DFT results

MgO, Mg vacancy defect (VMg), charge +2, spin 2, about D4h symmetry, nucleus: Mg with 6 O at 2.06 to 2.11 Å, 4.74 Å from the atom with the most spin, mean of 2 alike
functional: DD-PBE0 on HSE06 geometries
remark: HSE06, which gave the structure, may spread the hole too far; the isotropic part lacks core polarization
isotropic ²⁵Mg hyperfine coupling a: 0.33 MHz
axial ²⁵Mg hyperfine coupling b (A∥ = a + 2b): -0.09 MHz